Q: What does PBE give for CuCo2S4 in I41/amd, no. 141?
A: The density of states within about 0.4 eV of the Fermi level is 0.455 states/eV per atom.

Q: What does WC give for the (11-20) surface of ScAlN2 in P3m1 (6.7 Å film) (remark: doubtful: it includes the strain energy of another functional's geometry)?
A: The surface energy is 1.60 J/m².